First-principles data

DFT (r2SCAN) run on monoclinic Ca2(C2O4)Cl2·2H2O(021) (C2/m), O2Cl termination above C finished: Δz of surface Cl (positive away from the slab center) = 0.18 Å
r²SCAN+rVV10 run on monoclinic Sn2Cd2SbAs3 (C2), As_Sb + Sb_As antisite pair, charge: 0 finished: formation energy of a pair of neighbouring anti-site defects = -0.04 eV
r²SCAN+rVV10 run on orthorhombic HgBa2S3(100) (Pnma), Ba termination above S finished: Δz of surface Ba (positive away from the slab center) = -0.40 Å
r²SCAN+rVV10 with HSE06 band edges run on monoclinic CdCu2GeTeSe3 (Cm), Co at the Cu position (Co_Cu), under the most favorable growth conditions for the defect (remark: further charges may be stable) finished: E_f(q = +1, EF = E_VBM) = 0.28 eV, E_f(q = 0, EF = E_VBM) = 0.83 eV, E_f(q = -1, EF = E_VBM) = 2.48 eV
DFT (r2SCAN) run on orthorhombic Sc3Se2S(011) (Immm), Sc termination above S finished: WF = 3.08 eV
r²SCAN+rVV10 run on vacancy-ordered layered perovskite Bi2Cs3Br9(10-10), a half-occupied layer of CsBr termination above 2 Br, from the bulk band edges finished: E_vac − E_VBM = 6.12 eV
PBE0 run on CaF2 (Fm-3m), La on Ca's site next to a vacancy of F (remark: La_Ca–v_F(+2) is lower with its parts further apart) finished: E(2+/+) - E_VBM = 7.06 eV
DFT (r2SCAN) run on 1:2 ordered perovskite Ta2ZnBa3O9(10-11), a half-occupied layer of ZnO2 termination above BaO, from the bulk band edges finished: electron affinity = 1.70 eV
r²SCAN+rVV10 with HSE06 band edges run on orthorhombic ZnHoCsTe3 (Cmcm), Al at the Zn position (Al_Zn), under the most favorable growth conditions for the defect finished: E_f(q = +1, EF = E_VBM) = -0.88 eV, E_f(q = -1, EF = E_VBM) = 2.92 eV
r²SCAN with HSE06 band edges run on tetragonal CdMgSi2P4 (I-4), interstitial H (H_i) finished: E(+/-) - E_VBM = 1.54 eV, E_CBM - E(+/-) = 0.57 eV
DFT (r2SCAN) run on Sr4Ti4O11 (Amm2), (111) surface, ending in 2 Ti over Sr2O6 finished: WF = 3.13 eV
r²SCAN+rVV10 run on monoclinic CdPb2O2Cl2(20-3) (C2/m), Cl termination above O finished: directionally averaged tensile surface stress = 0.2 N/m
r²SCAN+rVV10 run on TaWTe4 (Pmn21) finished: bandgap calculated with spin–orbit coupling (SOC) = 0.00 eV
DFT (r2SCAN) run on tetragonal GaNi4La2Sb3 (P-4m2) finished: minimum Ni–Ga interatomic distance = 2.50 Å, minimum Ni–Sb interatomic distance = 2.50 Å, minimum La–Sb interatomic distance = 3.31 Å
r²SCAN with HSE06 band edges run on orthorhombic SbO5As (P2_12_12_1), N at the O position (N_O), at (0.19, 0.02, 0.81), Wyckoff 4a (remark: further charges may be stable) finished: emission FWHM at 300 K for hole capture in charge state -1 = 0.69 eV
DFT (r2SCAN) run on alpha-UNa2O4, neutral vacant Na site (Va_Na), sodium-rich environment finished: unrelaxed formation energy E_f = 4.88 eV
r²SCAN with HSE06 band edges run on CaGa2Se4 (Fddd), Ga on Ca's site, site 8a at 0.12 0.12 0.12 finished: full width at half maximum of the emission band at 300 K for electron capture at charge 0 = 0.43 eV
DFT (r2SCAN) run on monoclinic Ta3LiO8(101) (P2_1/c), 8 O termination above LiTa3 finished: surface energy σ = 1.20 J/m^2
hybrid DFT (HSE06) run on monoclinic C16H14N2O4Pb(110) (C2/c), a half-occupied layer of H termination above H, from the bulk band edges finished: E_vac − E_VBM = 5.61 eV
r²SCAN with HSE06 band edges run on Rb2Pt(CN)4 (Imma), S on N's site, site 8g at 0.25 0.53 0.25 finished: zero-phonon line for hole capture in charge state 0 = 2.01 eV, Franck–Condon shift for hole capture at charge 0 = 0.47 eV, average phonon energy for hole capture in charge state 0 = 64 meV, classical barrier for nonradiative hole capture in charge state 0 = 1.27 eV, emission peak energy for radiative hole capture in charge state 0 = 1.54 eV, emission FWHM at 300 K for hole capture in charge state 0 = 0.44 eV
r²SCAN with HSE06 band edges run on trigonal Zn2NaRbP2 (P-3m1), vacant Na site (Va_Na), under the most favorable growth conditions for the defect finished: E_form (EF at midgap) = 0.67 eV
DD-RSH-CAM run on hexagonal Cs3B6H12Se4Br (P6_3mc), B-on-Se antisite defect (B_Se) finished: E(+/0) - E_VBM = 3.60 eV, E_CBM - E(+/0) = 3.53 eV, E(0/-) - E_VBM = 4.06 eV, E_CBM - E(0/-) = 3.08 eV, E(-/2-) - E_VBM = 6.80 eV, E_CBM - E(-/2-) = 0.34 eV
r²SCAN with HSE06 band edges run on monoclinic ZnMg5O6 (C2/m), Zn self-interstitial (Zn_i) (remark: further charges may be stable) finished: emission FWHM at 300 K for hole capture in charge state +1 = 0.74 eV
r²SCAN with HSE06 band edges run on cubic ordered Cd0.25Zn0.75Se (P-43m), Li at the Zn position (Li_Zn), under the most favorable growth conditions for the defect (remark: further charges may be stable) finished: E_f(q = +1, EF = E_VBM) = 1.49 eV, E_f(q = 0, EF = E_VBM) = 0.98 eV, E_f(q = -1, EF = E_VBM) = 1.13 eV